First-principles data

[RPBE//rev-vdW-DF2] reaction AlH(CH₃)₂* → AlH(CH₃)* + CH₃* on Al/Ni-terminated NiAl(110) precovered with 3.7 (Cp) per nm², periodic surface cell of 1.64 square nanometres (remark: the barrier may be far too high, as the path may not begin at the reactant's lowest pose; the clean surface's cell may differ in width): transition-state energy relative to that on the clean surface, both referenced to the gas phase = 1.30 eV
[r²SCAN+rVV10] Ge(100)-(2×1):H,SH in which every dimer carries one SH and one H and every SH sits on the same side of the row, etch step (*Ge)2(*GeH)Ge(SH) + HCl(g) → (*Ge)(*GeH)GeCl(SH) + *GeH (HCl breaking the Ge-Ge back bond), site Ge coordinated initially by S (2.26 Å) plus Ge (2.45, 2.46, 2.50 Å), 1.28 nm² surface cell (remark: not checked against measurements): E_ads of the reactant prior to reaction (more negative = stronger binding) = -0.31 eV, reaction energy from the separated reactants to the product = 0.38 eV, reaction energy ΔE = E(product) − E(separated reactants), most favorable site found = 0.29 eV
[B3LYP-D4/C-PCM] transition state in the aqueous oxidation of the Si-Ge bond of Si(GeH3)3-GeH3 (a cluster model of SiGe) by ClO⁻, 3 further explicit waters, etchant at 1 mol/L, one-step oxidation; at this point: Si-O forms, Ge-O forms, Si-Ge breaks and O-Cl breaks: length of the Si–Ge bond to the leaving group = 2.473 Å, imag. freq. (abs. value) = 316 cm⁻¹, forming Si–O bond distance = 1.828 Å, bond angle between the attacking and departing groups = 77 deg
[BEEF-vdW on rev-vdW-DF2 geometries] bare tetragonal SrTiO3(001), TiO2-ended, ordered monolayer of the amine C4H11N (R-NH2 → RNH2*, R = butyl) (remark: this kind of calculation missed its lab check): preferred areal density based on per-molecule energy (3.3 versus 4.95) = 3.30 molecules/nm²
[r²SCAN] HfN (Fm-3m, #225), under (111)[11-2] shear, all other stress components relaxed (remark: past the first instability in r2SCAN): ΔV/V0 at shear strain γ = 28% = 6.5 %, ΔV/V0 at shear strain γ = 31.5% = 8.1 %, ΔV/V0 at shear strain γ = 35% = 9.9 %, ΔV/V0 at shear strain γ = 38.5% = 12.1 %, ΔV/V0 at shear strain γ = 42% = 14.5 %, ΔV/V0 at shear strain γ = 45.5% = 17.3 %
[PBE0-D3(BJ)//ωB97X-D3(BJ)] the gas-phase ligand exchange RhF6 + BCl3 → RhClF5 + BCl2F (remark: not checked against measurements): enthalpy of activation at 298 K relative to the separated reactants on the quartet path = -47.9 kJ/mol
[r²SCAN on r²SCAN+rVV10 geometries] α-Al₂O₃ (0001) (hydroxylated, bridging OH: 15.3 nm⁻²), I atom (bonded to Al; accepting 2 H bonds from O; one of 3 alike) of intact adsorbed AlI3, coverage = 0.73/nm2: ground-state QTAIM charge of I = -0.72 e, I Bader charge (core-hole state, incl. hole charge) = 0.03 e, increase in the adsorbate's Bader electron population with the core hole (an overestimate of the charge transfer) = 0.16, initial-state I 3d5/2 CLS range over like atoms (max − min) = 0.09 eV
[r²SCAN] amorphous In-Ga oxide (In:Ga = 1:5), 12 O atoms (those within 4 Å of the defect) at interstitial H (charge -1; as H on metal; nearest metals Ga at 1.5 Å, Ga at 2.3 Å, Ga at 2.9 Å, Ga at 3.3 Å and In at 3.4 Å) (remark: not checked against measurements; a learned potential made the glass; usually not the lowest form at this charge; without the cell's charged background, about 0.2 eV higher per unit of positive charge): initial-state contribution to the mean oxygen 1s binding-energy shift from the same atoms in the absence of the defect = -0.08 eV
[r²SCAN+rVV10//rev-vdW-DF2] reaction Ir(cod)(Cp)* + O* → Ir(cyclo[CCH2CH2CHCHCH2CH2CH])(Cp)* + OH* on Ir(111) precovered with 7.4 O per nm², 1.61 nm² cell, cod: 1,5-cyclooctadiene (remark: the same calculation in rev-vdW-DF2 missed its lab check on clean surfaces' barriers; the barrier may be too high, as the path starts above the reactants' lowest state): activation energy relative to the separately adsorbed reactants = 1.70 eV
[r²SCAN with a full core hole] non-crystalline Ga₂O₃, O atom (neighbours Ga at 1.87 Å (which has 4 O), Ga at 1.97 Å (5 O), Ga at 1.99 Å (5 O)), defect-free, melt-quenched sample 1, broadened by 1 eV, energy scale aligned to the experimental peak of ZnO (remark: such values missed their lab check; a learned potential made the glass): E_onset (O K-edge, σ = 0.25 Mb) = 532.47 eV, center of gravity of the O K-edge absorption from 528 to 548 eV = 538.80 eV, O K-edge NEXAFS peak position (1st of 3) = 534.9 eV, O K-edge photoabsorption peak location (no. 2 of 3) = 539.3 eV, O K-edge XANES peak position (peak 3 of 3) = 541.5 eV
[r²SCAN-D4/SMD//B3LYP-D4 with 12 explicit outer waters] cathodic reaction of [GeF(OH)₄]⁻ with 2 H⁺ and 2 e⁻ to give [GeF(OH)₂]⁻ and 2 H₂O in aqueous media (remark: the method's mean absolute error on like measurements is 0.30 V): E⁰ vs. standard hydrogen electrode = -0.25 V
[r²SCAN] indium zinc oxide (amorphous, 1 In per 2 Zn), In atom (neighbours O at 2.04, 2.06, 2.10, 2.20 and 2.47 Å; nearest metal Zn at 3.18 Å), defect-free, melt-quenched sample 4 (remark: not checked against measurements; a learned potential made the glass): initial-state In 1s core-level binding energy shift relative to the In average in the defect-free film = 0.16 eV